Simulation summary

crystal; symmetry; case; functional; defect formation energy [eV]
orthorhombic Cu₂GeTe₂S; Imm2; Va_{Cu}⁰ defect, Cu-rich; DFT-r2SCAN; 0.5
skippenite (Bi₂TeSe₂); -; Va_{Te}⁰ defect, Te-rich; r2SCAN+D4; 2.1
TlBa2NbO6; Fm-3m; neutral O vacancy, O-rich; DFT-r2SCAN; 2.5
rhombohedral TmHfN₂; R-3m; Va_{N}⁰ defect, N-rich; DFT-PBEsol; 4.3
RuW2Se4; P-1; neutral W vacancy, W-rich; r2SCAN+rVV10; 2.8
tetragonal Al₂VO₄; P4₁22; Va_{V}⁰ defect, V-rich; r2SCAN+U; 0.8
tetragonal Ag₆BiSbS₈; P-42m; Va_{Ag}⁰ defect, Ag-rich; r2SCAN+rVV10; -0.2
monoclinic Ba₂LaCeTi₂N₆; P2₁; Va_{N}⁰ defect, N-rich; DFT-r2SCAN; 4.1
monoclinic Ti₁₁Mo₁₀Al₅₉; P2/m; Va_{Mo}⁰ defect, Mo-rich; DFT-r2SCAN; 0.1
Mg3Be12Sc2N12; P-31m; neutral N vacancy, N-rich; DFT-r2SCAN; 5.0
orthorhombic WGaB; Cmcm; Va_{Ga}⁰ defect, Ga-rich; DFT-r2SCAN; 0.1
LuVO3; Pnma; neutral Lu vacancy, Lu-rich; DFT-r2SCAN; 5.7
orthorhombic NaSr₄SiS₄; Ccce; Va_{S}⁰ defect, S-rich; DFT-r2SCAN; 5.0
Li3Mg2NbO6; C2/m; neutral O vacancy, O-rich; DFT-HSE06; 6.7
cubic Hf₁₃Mo₃N₁₆; Pm-3m; Va_{N}⁰ defect, N-rich; DFT-r2SCAN; -0.7
cubic Ta₈CoPt₇Ga₈; F-43m; Va_{Ga}⁰ defect, Ga-rich; DFT-r2SCAN; 2.7